{"formula": "diffusion of the Si self-interstitial along the Σ3 (112)[1-10] symmetric tilt grain boundary in fluorite CoSi2", "xc": "r2SCAN meta-GGA", "remark": "not checked against measurements; the defect's lowest form includes an antisite, and might come apart", "defect formation energy at the boundary minus that of the same defect in bulk CoSi2 [eV]": -0.13}